C₁₈H₁₀F₁₂I₂N₂ in No. 2 by r2SCAN+rVV10 => main component Vzz of the EFG tensor at N -7.87 ×10²¹ V/m², asymmetry parameter η of the N EFG tensor 0.24, magnitude of the N quadrupole coupling constant 3.89 MHz, highest pure quadrupole resonance frequency of nitrogen 3.15 MHz, main component Vzz of the EFG tensor at I 130 ×10²¹ V/m², asymmetry parameter η of the I EFG tensor 0.01
YMgInS₄ in No. 74 by r2SCAN meta-GGA => main component Vzz of the EFG tensor at Y 1.06 ×10²¹ V/m², asymmetry parameter η of the Y EFG tensor 0.20, main component Vzz of the EFG tensor at Mg 0.33 ×10²¹ V/m², asymmetry parameter η of the Mg EFG tensor 0.22, magnitude of the Mg quadrupole coupling constant 1.58 MHz, highest pure quadrupole resonance frequency of magnesium 0.470 MHz